Computed values

When cleavage through a sheet of Sn on Si sites in the (111) plane of Si (space group Fd-3m) (1.95 Sn per nm² or 1 per 4 primitive cells of the plane, neutral cell, cut between atomic planes 2.36 Å apart) is calculated with PBEsol on rescaled r2SCAN geometries (remark: not checked against measurements; may depend on the slab's thickness; less certain, as the guest may lift the face's reconstruction), the E$_{seg}$ per Sn atom (bulk → relaxed cleavage surface, negative values weaken cohesion) is -0.71 eV, the relaxed (W$_{sep}$ − W$_{sep}$,pure)/W$_{sep}$,pure is -7.9 % and the relaxed work of separation W$_{sep}$ (both surfaces combined) is 2.61 J m-2. We ran PBEsol on rescaled r2SCAN geometries on decohesion at a (111) layer of tin atoms substituting for gold in gold (space group Fm$\bar{3}$m) (3.39 Sn per nm² or 1 per 4 primitive cells of the plane, neutral cell, cut between atomic planes 2.38 Å apart) (remark: the same calculation in r2SCAN missed its lab check) and found that its E$_{seg}$ per Sn atom (bulk → relaxed cleavage surface, negative values weaken cohesion) is -0.75 eV and its relaxed (W$_{sep}$ − W$_{sep}$,pure)/W$_{sep}$,pure is -20.8 %. When decohesion at a (0001) layer of tin atoms substituting for cobalt in cobalt metal (space group P6$_3$/mmc) (4.78 Sn per nm² or 1 per 4 primitive cells of the plane, neutral cell, cut between atomic planes 1.98 Å apart) is calculated with r2SCAN on rescaled PBEsol geometries (remark: the same calculation in PBEsol missed its lab check), the E$_{seg}$ per Sn atom (bulk → relaxed cleavage surface, negative values weaken cohesion) is -2.36 eV and the relaxed (W$_{sep}$ − W$_{sep}$,pure)/W$_{sep}$,pure is -40.9 %.